Li4OBr2 (I4/mmm) was studied in r2SCAN-L (remark: doubtful: the cell isn't fully relaxed), where its hole mass (harmonic mean over directions) equals 2.498 m_e.

Within PBEsol, rock-salt RbF (Fm-3m) (+2% uniaxial strain along [001]) (remark: doubtful) is found to have a hole mass (harmonic mean over directions) of 2.707 m_e.

GaSiSbN4 (R3) was studied in TM (remark: doubtful: the cell isn't fully relaxed), where its hole mass (harmonic mean over directions) equals 1.506 m_e.

C₄H₁₄Cl₂CoN₂O₆ (P2₁/c) was studied in PBEsol (remark: doubtful), where its hole mass (harmonic mean over directions) equals 6.272 m_e.

Within r2SCAN, Sc₆WO₁₂ (R3̄) (external pressure of 3 GPa) is found to have a hole mass (harmonic mean over directions) of 1.172 m_e.

Within r2SCAN, NaAg3TiTe4 (P-43m) is found to have a hole mass (harmonic mean over directions) of 0.487 m_e.

Within LDA, ordered Li₀.₅K₀.₅PbCl₃ (R3) is found to have a hole mass (harmonic mean over directions) of 1.020 m_e.

BaSc₄O₇ (Pmmn) was studied in mBJ (remark: doubtful), where its hole mass (harmonic mean over directions) equals 4.219 m_e.